DFT results

Task: estimate the DFT-HSE06 result for V_Ga decorated with H near the a-SiO2/a-InGaZnO4 interface (2.6 Å from interface 1 on the amorphous InGaZnO4 side) (remark: one site in one model).
Answer: total spin magnetic moment (q = 0) 0.00 Bohr magnetons, nearest-neighbour distance of the H atom (H–O), q = 0 0.972 Å and IAO charge on the hydrogen atom (q = 0) 0.40 e

Q: What does DFT-HSE06 give for interstitial hydrogen near the interfaces of SiO2 on the polar basal faces of 4H-SiC (1.0 Å into the 4H-SiC from interface 1, the Si face, (0001), of 4H-SiC against SiO2, bonded to 1 C + 1 Si at charge +1, bonded to 3 Si at charge -1) (remark: one site in one model)?
A: The total spin magnetic moment (q = 0) is 1 Bohr magnetons, the nearest-neighbour distance of the H atom (H–C), q = 0 is 1.088 Å, the IAO charge on the hydrogen atom (q = 0) is 0.14 e and the Hirshfeld spin population of the most spin-polarized atom, Si, charge state 0 is 0.32 Bohr magnetons.